With r²SCAN, we obtain for interstitial Co at the Frank partial of interstitial type in Si [Fd-3m] (Burgers vector 1/3⟨111⟩, line along ⟨110⟩, fault plane (111), core structure: 5/7 ring, with every atom fourfold, one defect per 15.4 Å of line) (remark: this method missed its lab check) an E_b to the dislocation (E_b > 0 attractive), E_F at midgap, q_core = 0, q_bulk = +1 of 0.84 eV and a dislocation binding energy of the defect with charge 0, positive if attractive of 1.00 eV.

Calculations on CHOH adsorbed on W(110) with optB88-vdW//rev-vdW-DF2 (remark: the same calculation in rev-vdW-DF2 missed its lab check; some starts fell apart, so it may be short-lived) yield a formation energy relative to CH4(g), H2O(g) and H2(g) of 0.85 eV.

With r²SCAN+rVV10, we obtain for the etch step (*Ge)(*Si)SiH2 + H(g) → (*Si)SiH3 + *Ge• (H• breaking the Si-Ge back bond, from the Si side; once the site has reacted with 1 H2) on Si0.5Ge0.5(100)-(2×1), with one H on each dimer atom (at a site where one Si atom starts bonded to H at 1.49, H at 1.49, Si at 2.35, Ge at 2.39 Å, 1.22 nm² cell) (remark: this method missed its lab check on barriers; no saddle was found; one random arrangement of the alloy; semilocal DFT tends to lower or remove radicals' barriers) an E_TS − E_IS of 0.00 eV.

Calculations on SiOC(CF3)(CHC(CF3)(O))/Ir(211) with rev-vdW-DF2 yield a shortest O–Ir bond length between adsorbate and surface of 2.00 angstrom, a shortest C–Ir bond length between adsorbate and surface of 2.14 angstrom, a shortest Si–Ir bond length between adsorbate and surface of 2.38 angstrom, a longest intra-adsorbate O-C bond length of 1.44 angstrom, a r_max(C–C), adsorbate-internal bonds of 1.57 angstrom and an O–Si bond length in the adsorbate of 1.68 angstrom.

With r²SCAN+rVV10, we obtain for Al-doped polar orthorhombic HfO2 (Pca2₁) with Al on 12.5% of cation sites and charge-compensating vacancies on 3.12% of O sites ((001) film at -2% biaxial strain, one quasi-random Hf28Al4O62 cell, single domain, axis 1 the long one and 3 along the polarization as counted from fluorite) (remark: not checked against measurements; a more distorted form of the stress-free polar phase is lower) an elastic stiffness constant C44 of 88 GPa, an elastic stiffness constant C55 of 55 GPa and an elastic stiffness constant C66 of 121 GPa.

Calculations on Ta at the Σ19 (116)[1-10] symmetric tilt grain boundary in bcc Mo (one solute atom per 0.61 nm²) with r²SCAN (remark: this method missed its lab check) yield a segregation energy at the preferred site with respect to the substitutional position in bulk Mo (negative = exothermic) of -0.21 eV.

With ωB97X-D3(BJ), we obtain for the reactant complex of the gas-phase ligand exchange Rh(CH2CHCHCH2)Cp + AlH3 → RhH(CH2CHCHCH2) + AlH2Cp (singlet) a r_Al–C (bond formed during the reaction) of 3.42 angstrom and a bond order (Mayer) of the Al–C bond formed on going from reactants to products of 0.05.

Calculations on the reaction Ga-O + H2 → Ga-H + H-O of one molecule with one Ga-O bond in amorphous InGaZnO4 (at one 1.84 Å bond picked for a low product, with the attacked Ga bonded to 4 O, and the leaving O to 2 Ga and 1 Zn at angles of 89° and 96° to the bond) with r²SCAN+rVV10 (remark: not checked against measurements; a learned potential made the glass; the search is unsure in glasses with a metal) yield a ΔE(free molecule + empty glass → pre-reaction complex) of 0.91 eV.

Calculations on HfO2 (hafnia) [P21/c] (baddeleyite structure, axes a < b < c, β = 100°, in hydrostatic tension) with r²SCAN yield a minimum Hf–O distance at maximum stress among atoms that are neighbors in the unstrained crystal of 2.06 angstrom, a d_max(Hf–O) at peak stress over pairs that are neighbors at zero strain of 2.49 angstrom, a min. O-O distance at max. stress (neighbors defined at zero strain) of 2.57 angstrom and a max. O-O interatomic distance at max. stress (zero-strain neighbor list) of 2.61 angstrom.

Calculations on gaseous PI2 (name: phosphorus diiodide) with r²SCAN-D4//ωB97X-D3(BJ) (remark: not checked against measurements) yield an IP_vert of 8.11 eV, an IP_ad of 8.12 eV, a vertical electron affinity of 1.70 eV, an adiabatic electron affinity (AEA) of 1.88 eV and a vertical detachment energy of the anion of 1.88 eV.

Calculations on the gas-phase electron-impact dissociative ionization e + WCl2 → WCl⁺ + Cl + 2e with r²SCAN-D4//ωB97X-D3(BJ) (remark: not checked against measurements; a ground state's spin is unsure) yield a thermodynamic energy threshold E_thr at 0 K of 12.54 eV.

With r²SCAN, we obtain for polar orthorhombic (Pca21) ZrO2 with Lu on 3.12% of the cation sites and Ta on 3.12% of the cation sites (stress-free, one quasi-random Zr30LuTaO64 cell, lowest unconstrained path found for polarization reversal in 32 formula units) (remark: not checked against measurements) a ΔE_sw (switching barrier) of 35.8 meV per formula unit.

Calculations on one P atom on free-standing pristine monolayer h-BN with RPBE-D3(0) on r²SCAN+rVV10 geometries (remark: r2SCAN+rVV10 missed the one such barrier measured; bonds of the sheet break open; the guest pulls one of the sheet's atoms from its place; the atom probably desorbs more easily than it passes; assumes that the spin changes freely; partly strain, at r2SCAN+rVV10's lattice constant) yield a barrier height for translocation through the sheet starting from where it lands of 5.75 eV.

With B2GP-PLYP-D3(BJ)//ωB97X-D3(BJ), we obtain for H⁺ fragment ion production via e⁻ + SiHClBr → SiClBr + H⁺ + 2e⁻ in the gas phase (remark: not checked against measurements) a thermodynamic energy threshold E_thr at 0 K of 15.57 eV.

Calculations on the gas-phase dissociative ionization e⁻ + GaMe2(CH2tBu) → GaMe2⁺ + CH2tBu + 2 e⁻ with PBE0-D3(BJ)//ωB97X-D3(BJ) (remark: not checked against measurements) yield a thermodynamic energy threshold E_thr at 0 K of 8.90 eV.

Calculations on a Fe substitutional on C (Fe_C) in zinc-blende silicon carbide (charge +1, 1 unpaired electron, Fe relaxed off the site, like an interstitial beside a vacancy) with r²SCAN yield a minimum principal value of the onsite force-constant tensor Φ_ii of the iron atom of 9.7 eV/Å², an on-site force constant of Fe along the intermediate principal axis of 21.3 eV/Å² and an on-site IFC of Fe (stiffest axis) of 28.4 eV/Å².